Simulation summary

| Compound | Case | Theory | Remark | Result |
|---|---|---|---|---|
| the gas-phase protolysis Co(EtCp)2 + CH3OH → Co(CH3O)(EtCp) + EtCpH | EtCpH: 1-ethylcyclopentadiene | PBE0-D3(BJ)//ωB97X-D3(BJ) | the same calculation in ωB97M-V missed its lab check on activation energies; the saddle lies below the separated products | ΔH<sub>act</sub> at 298 K (quartet PES, separated reactants as zero) 53.7 kJ mol⁻¹ |
| gas-phase addition Mo((CH3)3CN)2Cl2 + SiH2Cl2 → Mo(SiH2ClNC(CH3)3)((CH3)3CN)Cl3 | - | PW6B95-D3(BJ)//ωB97X-D3(BJ) | not checked against measurements; part of the path wasn't followed, so the barrier may be higher | enthalpy of activation at 298 K (singlet pathway, from separated reactants) 51.4 kJ mol⁻¹ |
| gas-phase conversion of GeH<sub>4</sub> to GeH<sub>3</sub>OOH via protonolysis by H<sub>2</sub>O<sub>2</sub> with release of H<sub>2</sub> | - | PW6B95-D3(BJ)//ωB97X-D3(BJ) | the same calculation in ωB97M-V missed its lab check on activation energies | enthalpy of activation at 298 K (singlet pathway, from separated reactants) 172.7 kJ mol⁻¹ |
| the gas-phase protolysis WBr5 + HN(CH3)2 → W(N(CH3)2)Br4 + HBr | - | r2SCAN-D4//ωB97X-D3(BJ) | the same calculation in ωB97M-V missed its lab check on activation energies; strong spin-orbit coupling is left out | H(TS) − H(separated reactants) at 298 K on the doublet (S = 1/2) surface 14.3 kJ mol⁻¹ |
| the gas-phase abstraction Sc(Me-amd)Cp2 + H → Sc(CH3NC(CH3)NCH2)Cp2 + H2 | Me-amd: N,N'-dimethylacetamidinate | PW6B95-D3(BJ)//ωB97X-D3(BJ) | the same calculation in ωB97M-V missed its lab check on activation energies | H(TS) − H(separated reactants) at 298 K on the doublet (S = 1/2) surface -4.3 kJ mol⁻¹ |
| the gas-phase oxidative addition Rh(hfac)(CO) + CH3OH → RhH(CH3O)(hfac)(CO) | hfac: hexafluoroacetylacetonate | PBE0-D3(BJ)//ωB97X-D3(BJ) | the same calculation in ωB97M-V missed its lab check on activation energies | enthalpy of activation at 298 K (singlet pathway, from separated reactants) 6.7 kJ mol⁻¹ |
| addition reaction WOCl<sub>4</sub> + HBr → W(OH)BrCl<sub>4</sub> in the gas phase | - | PBE0-D3(BJ)//ωB97X-D3(BJ) | not checked against measurements | enthalpy of activation at 298 K (singlet pathway, from separated reactants) 73.6 kJ mol⁻¹ |
| gas-phase conversion of MoO<sub>2</sub>(OH)Cl to MoO<sub>2</sub>(OH)<sub>2</sub> via protonolysis by H<sub>2</sub>O with release of HCl | - | r2SCAN-D4//ωB97X-D3(BJ) | the same calculation in ωB97M-V missed its lab check on activation energies | enthalpy of activation at 298 K (singlet pathway, from separated reactants) 29.5 kJ mol⁻¹ |
| protolytic cleavage of a ligand from RhF<sub>6</sub> by HN(CH<sub>3</sub>)<sub>2</sub> yielding Rh(N(CH<sub>3</sub>)<sub>2</sub>)F<sub>5</sub> and HF in the gas phase | - | ωB97M-V//ωB97X-D3(BJ) | this method missed its lab check on activation energies; spin-contaminated | H(TS) − H(separated reactants) at 298 K on the doublet (S = 1/2) surface -136.2 kJ mol⁻¹ |
| gas-phase silylation Ni(tmeda)Cl2 + SiH4 → Ni(tmeda)(SiH3)Cl + HCl | tmeda: tetramethylethylenediamine | ωB97M-V//ωB97X-D3(BJ) | not checked against measurements | 298 K activation enthalpy for the triplet channel measured from the separated-reactant asymptote 152.2 kJ mol⁻¹ |
| gas-phase protolysis Cu(hfac)(cod) + HI → Cu(cod)I + Hhfac | Hhfac: hexafluoroacetylacetone (enol), cod: 1,5-cyclooctadiene, hfac: hexafluoroacetylacetonate | r2SCAN-D4//ωB97X-D3(BJ) | the same calculation in ωB97M-V missed its lab check on activation energies | enthalpy of activation at 298 K (singlet pathway, from separated reactants) 14.7 kJ mol⁻¹ |
| gas-phase conversion of SiH<sub>2</sub>ClNH<sub>2</sub> to SiH<sub>2</sub>(NH<sub>2</sub>)<sub>2</sub> via protonolysis by NH<sub>3</sub> with release of HCl | - | ωB97M-V//ωB97X-D3(BJ) | this method missed its lab check on activation energies; the saddle lies below the separated products | enthalpy of activation at 298 K (singlet pathway, from separated reactants) 33.1 kJ mol⁻¹ |
| the gas-phase protolysis BBr(NH2)2 + NH3 → B(NH2)3 + HBr | - | ωB97M-V//ωB97X-D3(BJ) | this method missed its lab check on activation energies | enthalpy of activation at 298 K (singlet pathway, from separated reactants) 17.0 kJ mol⁻¹ |